Crystal; Symmetry; Case; expt.; Theory; Remark; Result
InAlN2; P3m1, No. 156; point defect S_N (next to 4 In), doped with 25% sulfur; -; DFT-r2SCAN; -; "net magnetic moment of the simulation cell (spin only) 0.904 μB; largest single-site spin moment (m_max) 0.196 μB"
delta′-NbN; P63/mmc; -; NbN (phase not stated): formation enthalpy -56.2 kcal/mol (298 K); DFT-PBEsol; -; E_f -1.36 eV atom⁻¹
Ti2HfCN2; P-3m1, No. 164; point defect V_Hf^0, cell size N_atoms = 24; -; DFT (LDA); -; "mean radial shift ⟨Δr⟩ of the defect's first neighbours (negative if inward) 0.081 angstrom; largest host-atom relaxation distance 0.082 angstrom"
InGaAlAs3; Imm2, No. 44; point defect V_As^0 (next to 2 Al and 2 In), cell size N_atoms = 30; -; DFT-PBEsol; doubtful: the moment doesn't fit the electron count, so bands are partly filled on this k-mesh; "net magnetic moment of the simulation cell (spin only) 0.625 μB; largest single-site spin moment (m_max) 0.030 μB"
CdZnSSe(11-20) surface; R3m, No. 160; film thickness 6.1 Å; -; DFT-PBE; -; "mean nearest-neighbour distance 2.412 angstrom; separation of the film's two opposite outermost atomic planes 4.722 angstrom; minimum atomic pair distance r_min 2.307 angstrom"
RbKBaSr5; Amm2; -; -; DFT (LDA); -; V/N 49.7 A^3/atom
AlGa7As4Sb4; Pm, No. 6; -; -; PET-MAD-S 1.6 (machine-learned potential); -; "arithmetic mean of the Voigt and Reuss shear moduli 34.91 GPa; VRH-averaged elastic modulus E 86.98 GPa; highest zone-center phonon frequency of the computed cell 328.9 cm^-1; Ga2AsSb–Al2AsSb mixing energy (R3m endmembers as reference) -5.121 meV atom⁻¹; Hill-averaged Poisson ratio 0.246; empirically estimated Vickers hardness 5.271 GPa"
GaSc3O6; R3, No. 146; -; -; DFT-r2SCAN; doubtful: it includes the strain energy of another functional's geometry; E_f -3.37 eV atom⁻¹
Hf2CN; P4/mmm; -; -; r2SCAN+rVV10; doubtful: it includes the strain energy of another functional's geometry; HfN–HfC mixing energy (Fm-3m endmembers as reference) -74.26 meV atom⁻¹
Hg2SeTe(11-20) surface; R3m, No. 160; film thickness 6.9 Å; -; DFT-PBE; -; surface energy σ 0.12 J/m^2
Ag2NiSn(100) surface; P4/nmm, No. 129; film thickness 8.3 Å; -; DFT-r2SCAN; doubtful: it includes the strain energy of another functional's geometry; surface energy σ 0.96 J/m^2
Ca2GaSn; Amm2, No. 38; -; -; DFT-PBEsol; -; near-Fermi-level density of states (DOS, window half-width ≈ 0.4 eV) 0.395 states/eV per atom